Simulation summary

We ran LAK on r2SCAN geometries on an In atom (bonded to 5 O; to 6 O without the defect; 2.58 Å from the defect) at an O vacancy holding one H (charge +1; as H on metal; the missing O was bonded to 2 In and 1 Ga; nearest metals Ga at 1.9 Å, In at 2.3 Å, In at 2.6 Å, In at 3.2 Å and In at 3.4 Å) in amorphous indium gallium oxide with an atomic In:Ga ratio of 2:1 (remark: such values missed their lab check, which had only other elements; a learned potential made the glass; the sign means little, as η is near 1) and found that its quadrupole coupling C_Q of ¹¹⁵In is 194 MHz.
When vanadium replacing Mo in molybdenum hemicarbide (Pbcn) is calculated with optB86b-vdW on r2SCAN geometries (remark: not checked against measurements), the solution energy (against bulk V and bulk Mo) is -0.65 eV.
We ran PBEsol on HSE06 geometries on Au on Si's site next to In on Si's site in diamond cubic Si (Fd-3m) (charge 0, spin 1, about C3v symmetry, nucleus: Si with 4 Si at 2.35 to 2.36 Å, 7.73 Å from the atom with the most spin, mean of 6 alike) (remark: the ground state is unsure) and found that its net spin on the atom (in its Voronoi cell) is 0.013 electrons.
When Sc on Hf's site next to Sc on Hf's site in HfO2 (Pca21) (in its lowest form at each charge) is calculated with hybrid DFT (HSE06) (remark: the pair may not be bound; its two charges lie on unlike sites or axes; not checked against measurements), the transition level above valence band (0/-2) is 1.33 eV, the pressure coefficient of the transition level's height above the valence band (0/-2) is -4 meV/GPa and the pressure coefficient of the transition level's depth below the conduction band (0/-2) is 13 meV/GPa.